compound, symmetry, method, calculated minimum direct energy gap [eV]
EuCd2I6, R-3m, HSE, 2.28